DFT results

[r2SCAN+rVV10] SiO₂(101) (α-cristobalite, 4.9 single silanols/nm²), loss peak (mostly the O-H stretch of OH bonded to Zr; the higher in wavenumber of 2 such) in the infrared difference spectrum (after less before, reacting groups only, field normal to the surface, 20 cm-1 line width) of the step Zr-O-H* + HfCl4 → Zr-O-HfCl3* + HCl (earlier: ZrCl4 binds at O-H and loses Cl as HCl, then H2O replaces the grafted group's Cl with OH, releasing HCl (three times)), cell covering 1.6 square nanometres (remark: not checked against measurements; the product may have lower forms): integrated IR intensity of a single line as high as the loss peak, per cell = 120 km/mol
[r2SCAN+rVV10] otherwise clean Si(111)-2×2 with adatoms, loss peak (mostly the Ge-H stretch of GeH bonded to three Si) in the infrared difference spectrum (after less before, reacting groups only, field normal to the surface, 20 cm-1 line width) of the step Cl* + H* → HCl(g) (at an adatom and the nearest rest atom (Si-Cl and Ge-H)), 1.5 nm² cell (remark: not checked against measurements; the product may have lower forms): integrated IR intensity of a single line as high as the loss peak, per cell = 11 km/mol